| formula | space group | system | theory | result |
|---|---|---|---|---|
| LiIrAu | Imma | -2.4% uniaxial strain parallel to [100] | GGA-PBEsol | length of lattice vector a 4.757 Å; lattice parameter b 5.450 Å; lattice parameter c 7.877 Å; density 12.88 g/cm3; average nearest-neighbour interatomic distance 2.646 Å; min. Ir–1NN distance 2.379 Å |
| tricopper phosphide | P-3m1 | - | RPBE | D(E) averaged from about 0.2 eV below to about 0.2 eV above EF 0.250 states/eV per atom |